compound	system	theory	remark	Ni Bader charge (ground state) [e]	Bader charge of Ni with the core hole (hole charge included) [e]	highest minus lowest initial-state Ni 2p3/2 core-level shift (CLS) among like atoms [eV]
pristine NiSi(010) in the Pnma setting with b as the smallest lattice parameter	surface Ni atom (bonded to 4 Si, and to Br and Ti of the adsorbate; 0.3 Å above the adsorbate-free surface's top heavy atom; one of 2 alike) beside reacted TiBr4 (split into Br3Ti (on Ni and Si) and Br (on Si)), at a coverage of 0.89/nm²	r2SCAN on r2SCAN+rVV10 geometries	the thin slab distorts; the surface is metastable, as it has a lower form; other products may be lower	-0.35	0.03	0.21